Compound, Symmetry, Method, Lowest Γ-point phonon frequency excluding acoustic modes (imaginary reported as negative) [1/cm], Average electronic part of the relative permittivity, Direction-averaged n(0)
Ca2Hf3O8, C2/m, DFT (PBEsol), 90.12, 3.864, 1.966